1. dissociative electron attachment to gas-phase AsH2(SH) forming SH⁻ and AsH2: r2SCAN-D4//ωB97X-D3(BJ) (remark: not checked against measurements) thermochemical reaction threshold ΔE(0 K) 0.29 eV
2. dissociative electron attachment to gas-phase RuCl(NH2) yielding Ru(NH2)⁻ + Cl: PBE0-D3(BJ)//ωB97X-D3(BJ) (remark: not checked against measurements; a ground state's spin is unsure) thermochemical reaction threshold ΔE(0 K) 3.42 eV
3. gas-phase dissociative electron attachment e⁻ + BCl2(NHMe) → BCl(NHMe)⁻ + Cl: ωB97M-V//ωB97X-D3(BJ) (remark: not checked against measurements) thermochemical reaction threshold ΔE(0 K) 4.50 eV
4. dissociative electron attachment to gas-phase SiOClBr yielding SiOCl⁻ + Br: ωB97M-V//ωB97X-D3(BJ) (remark: not checked against measurements) thermochemical reaction threshold ΔE(0 K) 0.33 eV
5. gas-phase ion-pair dissociation e⁻ + SeOBr2 → SeOBr⁺ + Br⁻ + e⁻: CCSD(T)//ωB97X-D3(BJ) (remark: not checked against measurements) thermochemical reaction threshold ΔE(0 K) 7.64 eV
6. the gas-phase dissociative ionization e⁻ + PH2(NHtBu) → PH(NHtBu)⁺ + H + 2 e⁻: CCSD(T)//ωB97X-D3(BJ) (remark: not checked against measurements) thermochemical reaction threshold ΔE(0 K) 9.78 eV
7. gas-phase dissociative electron attachment e⁻ + CoH(chd) → Co(chd) + H⁻, chd: 1,3-cyclohexadiene: ωB97M-V//ωB97X-D3(BJ) (remark: not checked against measurements; a ground state's spin is unsure) thermochemical reaction threshold ΔE(0 K) 2.49 eV
8. gas-phase dissociative ionization e⁻ + SiH2(OSiMe3) → SiH(OSiMe3) + H⁺ + 2 e⁻: CCSD(T)//ωB97X-D3(BJ) (remark: not checked against measurements) thermochemical reaction threshold ΔE(0 K) 16.01 eV